LAK with a full core hole on r2SCAN geometries run on amorphous InGaZnO_x (In/Ga/Zn molar ratio 3/1/1), hydroxyl's O at interstitial H (charge +1) (remark: such values missed their lab check; a learned potential made the glass; some sites aren't minima in HSE06; some sites include a lasting rearrangement of the glass) finished: shift of the onset of the O K-edge absorption (relative to the same atom without the defect, mean over 32 sites) = 1.98 eV, shift of the onset of the O K-edge absorption (relative to the same atom without the defect, lowest of 32 sites) = 1.02 eV, shift of the onset of the O K-edge absorption (relative to the same atom without the defect, highest of 32 sites) = 2.47 eV, scatter (1σ) of the shift of the onset of the O K-edge absorption (over 32 sites) = 0.36 eV, shift of the onset of the O K-edge absorption (relative to the same atom without the defect, mean over the 5 sites where it's bonded to 2 In and 1 Zn) = 2.01 eV, shift of the onset of the O K-edge absorption (relative to the same atom without the defect, mean over the 13 sites where it's bonded to 3 In) = 2.06 eV
binary-encounter-Bethe (BEB) theory on G0W0 levels//ωB97X-D3(BJ) run on gaseous AlH(nPr), name: hydrido(propyl)aluminium (remark: not checked against measurements) finished: total electron-impact ionization cross section at 50 eV = 12.9 Å², total electron-impact ionization cross section at 70 eV = 13.1 Å², total electron-impact ionization cross section at 100 eV = 12.4 Å², total electron-impact ionization cross section at 200 eV = 9.37 Å², total electron-impact ionization cross section at 500 eV = 5.30 Å², total electron-impact ionization cross section at 1000 eV = 3.17 Å²
DD-RSH-CAM run on galena (PbS), Ru_i defect finished: distance from the Ru atom to its nearest neighbour, S (charge +3) = 2.37 Å, distance from the Ru atom to its nearest neighbour, S (charge +2) = 2.41 Å, distance from the Ru atom to its nearest neighbour, S (charge +1) = 2.54 Å, distance from the Ru atom to its nearest neighbour, S (charge 0) = 2.40 Å
harmonic transition-state theory on optB88-vdW//rev-vdW-DF2 run on CH3CCH(a) → CH2CCH(a) + H(a) on the Al-terminated (10-11) face of Ni2Al3 (remark: the same calculation in rev-vdW-DF2 missed its lab check on barriers) finished: log10 of the forward rate constant in s⁻¹ (200 °C) = 1.7, log10 of the forward rate constant in s⁻¹ (300 °C) = 3.7, log10 of the forward rate constant in s⁻¹ (400 °C) = 5.0, log10 of the backward rate constant in s⁻¹ (300 °C, per site at unit coverages) = 1.9, log10 of the reaction probability per collision from the gas (300 °C) = 0.0
optB88-vdW//rev-vdW-DF2 run on reaction 1/2 [RhCl(CO)2]2(g) + 1/2 HCOOH(g) → Rh(s) + 1/2 CO2(g) + 2 CO(g) + HCl(g) (remark: this method missed its lab check, putting depositions too far uphill) finished: reaction free energy with each gas at 1 bar (200 °C) = -0.15 eV, reaction free energy with each gas at 1 bar (300 °C) = -0.49 eV
r2SCAN with HSE06 band edges run on tetragonal perovskite BaTiO3, Pd_Ba defect (remark: the perfect host is probably unstable at 0 K; less sure for a partly filled d or f shell; the host's gap is unsure) finished: transition level above valence band (+2/+1) = 0.84 eV, transition level below conduction band (+2/+1) = 2.46 eV, transition level above valence band (+1/0) = 1.11 eV, transition level below conduction band (+1/0) = 2.20 eV
r2SCAN+rVV10 run on InMe3 adsorbed on bare zinc-blende ZnS(110), molecular adsorption, coverage 0.82 nm⁻² (remark: this method missed its lab check) finished: adsorption energy (negative if bound) = -1.14 eV
HSE06 on r2SCAN+rVV10 geometries run on α-In2Se3-type Al2Se3 bilayer with AcBbA BcCaB stacking and the fourfold-coordinated cations of both layers next to the interface, bottom-up stacking notation, uppercase anions (remark: not checked against measurements) finished: valence band maximum relative to the vacuum above (at 0.24 of the way from Γ to M) = -7.104 eV, share of the valence band maximum on layer 1 from the bottom = 99 %, share of the valence band maximum on layer 2 from the bottom = 1 %, conduction band minimum relative to the vacuum above (at M) = -4.832 eV, share of the conduction band minimum on layer 1 from the bottom = 33 %, share of the conduction band minimum on layer 2 from the bottom = 67 %